Computed values

When BiLiBa (space group P6₃/mmc) is calculated with WC, the bulk modulus is 31 GPa.
We ran r2SCAN on SiGe₁₁ (space group C222) and found that its computed smallest direct gap is 0.609 eV.
We ran PBEsol on Rb2CuNiCl6 (space group P-3m1) (+1% biaxial strain in the (0001) plane) (remark: doubtful) and found that its volume is 24.0 Å³ per atom.
When CdPb₄Te₅ (space group I4/mmm) is calculated with HSE06, the volume is 33.3 Å³ per atom.
When AlFeO₄ (space group I4₁md) is calculated with CHGNet 0.3.0 (machine-learned potential) (remark: without LO-TO splitting), the highest zone-center phonon frequency is 729 cm⁻¹.
We ran HSE06 on Pb₄HgSSe₄ (space group R3m) and found that its computed smallest direct gap is 1.374 eV.
When rhombohedral SmOF is calculated with PBEsol, the lattice constant a is 3.874 Å, the lattice constant c is 19.24 Å, the density is 7.386 g/cm³ and the mean distance to the nearest neighbour is 2.340 Å. In the lab, SmOF (R-3m) shows a = 3.907, c = 19.45 Å (rhombohedral, hexagonal axes). In the lab, SmOF (phase not stated) shows a density of 7.17 g/cm³.
When TiFeNi2 (space group I4/mmm) (on the lattice of TiFePt2) is calculated with PBEsol+DMFT, the largest lasting moment of a d shell in the paramagnet is 2.315 μB and the largest instantaneous moment of a d shell is 2.605 μB.